Computed values

[MS-PBEl] SnGe3RuP4 (P1) (remark: doubtful: it includes the strain energy of another functional's geometry): E_f = -0.16 eV per atom
[EAM (force field)] MgZr3Co2 (P4/mmm): average volume per atom = 18.1 Å3/atom
[DFT-r2SCAN] Al5Cu7Ti (C2): density of states within about 0.4 eV of the Fermi energy = 0.339 states/eV per atom
[DFT-HSE06] AgAlSeSO8 (Cm) (remark: doubtful: two programs disagree under PBEsol): calculated energy band gap = 4.52 eV
[DFT-r2SCAN] NpSb (001) surface (Fm-3m), 12.2 Å thick layer: net spin moment = 2.00 μB/atom
[DFT-PBEsol] NbTa2SiC4 (11-20) surface (P3m1), 8.2 Å thick layer: calculated energy band gap = 0.00 eV
[N12] Mo2W4Nb5Ta (I4mm): density of states within about 0.4 eV of the Fermi energy = 0.741 states/eV per atom, ΔE_mix vs. P4/mmm Ta3W2Mo and P4/mmm Nb3W2Mo = -0.337 meV/atom
[GAM] Pt6CoFe (Fm-3m): density of states within about 0.4 eV of the Fermi energy = 1.169 states/eV per atom, spin polarisation in the vicinity of the Fermi level = -52.52 %, maximum site-projected spin moment = 3.392 μ_B
[DFT-HSE06] Mg3Ir2RhIn3 (P-62m), (10-10) surface, 13.2 Å film: density of states within about 0.2 eV of the Fermi energy = 0.342 states/eV per atom
[DFT-PBEsol] K2Cd2STe2 (C2/m), neutral Te vacancy, 28-atom cell, from the pure elements: defect formation enthalpy ΔHf = 2.00 eV
[DFT-PBEsol] PbLiRbCl6 (P312): Voigt–Reuss–Hill shear modulus = 5.68 GPa, E_Hill = 14.91 GPa, c11 = 24.89 GPa, c12 = 11.19 GPa, c13 = 9.20 GPa
[SOGGA] BiScSr2O6 (R-3) (remark: doubtful): hole effective mass (harmonic mean over directions) = 2.628 mₑ